r2SCAN predicts that tetragonal MgPbS2 (magnesium lead sulfide) in P4/mmm has a mixing enthalpy with respect to Fm-3m PbS and Fm-3m MgS of 196.3 meV/atom.
MACE-MPA-0 (machine-learned potential) predicts that cubic MgPb3S4 (magnesium lead sulfide) in Pm-3m (remark: doubtful: the cell and its end members may not have kept one structure) has a mixing enthalpy with respect to Fm-3m PbS and Fm-3m MgS of 123.0 meV/atom.